{"formula": "Ta4Co3 intermetallic", "sg": "P6/mmm", "case": "neutral B in an interstitial position, 28-atom cell", "xc": "DFT (LDA)", "density of states within about 0.4 eV of the Fermi level [states/eV per atom]": 0.939}